Computed values

InAl5As3P3 (space group P3m1) was studied in r²SCAN-L, where its volume equals 22.4 Å³ per atom.

Within AM05, Au₂InPt (space group I-4m2) is found to have a volume of 17.3 Å³ per atom.

SrLa (space group P-3m1) was studied in PET-OMAD-S (machine-learned potential), where its volume equals 41.8 Å³ per atom.

Within HISS, Zr2CuAs4 (space group P-4m2) (-1.5% biaxial strain in the (001) plane) is found to have a volume of 18.1 Å³ per atom.